{"compound": "normal Sn-Al bond close to the amorphous Al2O3/SnO(001) interface", "system": "0.7 Å into the SnO from interface 1, at a site bonded to 1 Al + 4 O", "method": "HISS", "remark": "one site in one model; shallow levels aren't counted", "defect charge q stable over the whole SnO bandgap [e]": 0.00}